First-principles data

| Crystal | Space group | System | Functional | Remark | Result |
|---|---|---|---|---|---|
| reaction Ru(EtCp)2(g) + 1/2 [Al(N(CH3)2)3]2(g) → RuAl(s) + 2 cyclo[C(CHCH3)CHCHCHCH](g) + 3 CH3NCH2(g) + 5/2 H2(g) | - | - | ωB97M(2) with measured sublimation enthalpies and rev-vdW-DF2's formation energy of the solid | the same calculation in ωB97M-V missed its lab check | reaction enthalpy at 298 K 7.24 eV |
| RhAl | Pm-3m | Sb on Al's site, rich limits set by the pure elements or spontaneous vacancies, ignoring other compounds | RPBE on r2SCAN geometries | not checked against measurements | solution energy (Rh-rich, Sb from bulk Sb) 1.27 eV; solution energy (Al-rich, Sb from bulk Sb) 2.86 eV |
| step CHCHCHCHC* → CHCHC* + C2H2* on the (131) surface of C54-TiSi2 (a < b < c) with Si/Ti termination | - | - | r2SCAN+rVV10//rev-vdW-DF2 | the same calculation in rev-vdW-DF2 missed its lab check; the barrier may be too low, as DFT didn't follow the whole path | activation barrier from the adsorbed reactant 1.17 eV |
| amorphous In-Ga mixed oxide with a molar In-to-Ga ratio of 1:2 | - | Ga atom (bonded to 4 O; 3.84 Å from the defect) at an O vacancy holding one H (charge +1; as H on metal; the missing O was bonded to 3 Ga; nearest metals Ga at 1.6 Å, Ga at 2.8 Å, Ga at 2.9 Å, In at 3.1 Å and Ga at 3.5 Å) | HSE06 on r2SCAN geometries | such values missed their lab check; a learned potential made the glass | quadrupole coupling C_Q of ⁷¹Ga 22.7 MHz |
| amorphous HfO2/amorphous In3GaZn2O8 heterostructure | - | In atom (bonded to 4 O at 2.06 to 2.35 Å and 1 In at 2.82 Å; 2.0 Å from the defect's centre; 3.8 Å into the amorphous In3GaZn2O8 from the interface) at an O vacancy (charge 0; 4.0 Å into the amorphous In3GaZn2O8 from the interface) in a stack | PBEsol ΔSCF on HSE06 geometries | atoms' shifts narrowly missed their lab check; one small model of the interface; includes a wider rearrangement of the stack; atoms move off their sites; the defect has rebonded away from its first site | core-level In 3d binding-energy shift (relative to the mean line inside the amorphous In3GaZn2O8 without the defect) -0.05 eV; initial-state part of the In 3d shift (relative to the mean line inside the amorphous In3GaZn2O8 without the defect) 0.36 eV; final-state (screening) part of the In 3d shift (relative to the mean line inside the amorphous In3GaZn2O8 without the defect) -0.41 eV |
| (32-54) twin grain boundary in WC-structured TaN | - | - | r2SCAN + Landauer transport | this method missed its lab check on pure metals' clean boundaries; sensitive to the cell, as the crystal has few channels | specific resistance 35.8 fΩ m²; mean electron reflection probability 52.6 %; Landauer conductance per area 0.01470 ×10¹⁵ S/m² |
| In:CdSe in the wurtzite (P6₃mc) phase at [In] = 1.1×10²¹ cm⁻³ (6.25% of the Cd sites) | - | periodic impurity array (q = 0), undoped r2SCAN+rVV10 latt. params., w/o SOC | LAK on r2SCAN geometries | not checked against measurements; the Fermi level is uncertain | Fermi level above the conduction band edge 1.299 eV |
| (01-12) surface of α-AlF3 at its hexacoordinate site | - | ligand transfer F* + AlCl(CH3)2 → Cl* + AlF(CH3)2, which hands Cl to a top Al atom (originally bonded to 6 F; already with 2 Cl in place of as many F), 1.92 nm² surface cell | HSE06-D3(BJ)//r2SCAN+rVV10 | not checked against measurements; the ligand ends on another atom | reaction energy (from the separated reactants to the separated products) 0.11 eV |
| bare Co(0001) | - | ordered monolayer of the alkyne C20H38 (R-C≡CH → RCC* + ½ H2, R = octadecyl), 5.44 molecules per nm², 2 per cell | optB88-vdW on rev-vdW-DF2 geometries | not checked against measurements; noisy by about 0.05 eV | work function of the uncoated surface 5.24 eV |
| amorphous InGaZnO_x (In/Ga/Zn molar ratio 4/1/1) | - | Zn atom (neighbours O at 1.91, 1.97 and 1.99 Å; H at 1.73 Å; nearest metal In at 2.95 Å; 1.73 Å from the defect) at interstitial H (charge -1; as H on metal; nearest metals Zn at 1.7 Å, In at 1.9 Å, In at 3.1 Å, Zn at 3.2 Å and In at 3.2 Å) | HSE06 on r2SCAN geometries | such values missed their lab check; a learned potential made the glass; usually not the lowest form at this charge | quadrupole coupling C_Q of ⁶⁷Zn -20.0 MHz; field-gradient asymmetry η 0.71 |
| gas-phase dissociative ionization e⁻ + PH(NEtMe)2 → PH(NEtMe)⁺ + NEtMe + 2 e⁻ | - | - | PBE0-D3(BJ)//ωB97X-D3(BJ) | not checked against measurements | thermochemical threshold energy at 0 K 9.36 eV |
| α-Al2O3(1-102) (initially bare) at a coverage of 1.6 HBr/nm² | - | removal of one surface atom as H2O(g), 1.22 nm² surface cell | HSE06//r2SCAN+rVV10 | not checked against measurements; an upper bound | removal energy (at the easiest site found, with any ligands taken from the surface) 2.66 eV |